DFT results

* Cd9Na6O18Sn2Ti (C2, monoclinic): r²SCAN shear modulus 53 GPa, Young's modulus 138 GPa